OFR2 run on Ti4CO5 (100) surface (C2/m, No. 12), 6.1 Å thick film finished: electron work function = 3.00 eV
PBEsol run on Ti-Rh-Pt compound Ti3Rh2Pt2 (C2/m, No. 12), (001) facet, 6.3 Å thick film finished: electron work function = 4.57 eV